DFT results

adsorbed RuO2 on Ru(0001) by optB88-vdW//rev-vdW-DF2 (remark: the same calculation in rev-vdW-DF2 missed its lab check on binding energies) => adsorption Gibbs free energy ΔG_ads(T, p) at T = 200 °C and p = 10 Pa, harmonic approximation -3.56 eV, adsorption Gibbs free energy ΔG_ads(T, p) at T = 300 °C and p = 10 Pa, harmonic approximation -3.28 eV, adsorption Gibbs free energy ΔG_ads(T, p) at T = 400 °C and p = 10 Pa, harmonic approximation -3.00 eV